At the r2SCAN level, the (100) surface plane of ordered Sr$_{0.5}$Ca$_{0.5}$Te$_{2}$ (P4/nbm) (13.7-Å-thick slab) shows an electron affinity (EA) of 3.81 eV. According to PBEsol, the (11-20) surface plane of CsBrF$_{6}$ (cesium hexafluorobromate) (R-3m) (5.8-Å-thick slab) has an electron affinity (EA) of 4.20 eV. At the HSE06 level, the (110) surface plane of Ti$_{2}$GeO$_{6}$ (C2/c) (7.7-Å-thick slab) shows an electron affinity (EA) of 3.82 eV. According to r2SCAN, a free-standing 2D crystal of LiYI$_{4}$ (P2/m) (layer number N = 1) has an electron affinity (EA) of 3.95 eV. According to LDA, the (001) surface plane of GaP (gallium phosphide) (P4$_{2}$/mnm) (7.7-Å-thick slab) has an electron affinity (EA) of 4.29 eV. Measurements on GaP (F-43m) find an electron affinity of 4 eV (300 K). According to HISS, a (010) surface slab of BeZnTe$_{2}$ (~8 Å slab cut parallel to {11-20} of the hexagonal parent structure, with S occupying the outermost Te sites) has an electron affinity (EA) of 2.84 eV. According to LDA, the (101) surface plane of ordered Ba$_{0.8}$Ca$_{0.2}$F$_{2}$ (I4/m) (10.2-Å-thick slab) has an electron affinity (EA) of 1.02 eV. At the LDA level, the (110) surface of Ag2GeS2Se (Cmc21) (6.0 Å film) shows an electron affinity (EA) of 4.20 eV. According to HSE06, the (100) surface of CaSnO3 (Pnma) (11.4 Å film) has an electron affinity (EA) of 4.03 eV. At the r2SCAN level, the (010) surface of In2Ga3N3As2 (Cm) (5.4 Å film) shows an electron affinity (EA) of 4.35 eV. According to r²SCAN+rVV10, a sheet of Th2S2SeH2 (R-3m) (2 layers) has an electron affinity (EA) of 4.44 eV. According to BEEF-vdW, a free-standing 2D crystal of BiSb$_{2}$GaTe$_{6}$ (Cm) (3-layer slab) has an electron affinity (EA) of 4.55 eV. According to r²SCAN+D3(BJ)-ATM, a free-standing 2D crystal of Sn$_{2}$O$_{3}$ (tin sesquioxide) (C2/m) (2-layer slab) has an electron affinity (EA) of 3.43 eV. According to r2SCAN, the (110) surface plane of CaCuBi (F-43m) (4.7-Å-thick slab) has an electron affinity (EA) of 2.78 eV. At the r²SCAN+rVV10 level, the (110) surface plane of YMoN$_{3}$ (P2$_{1}$/m) (8.9-Å-thick slab) shows an electron affinity (EA) of 3.92 eV. According to LDA, a free-standing 2D crystal of delta-gallium selenide (2-layer slab) has an electron affinity (EA) of 4.06 eV. Experiment gives GaSe (phase not stated) an electron affinity of 3.35 eV.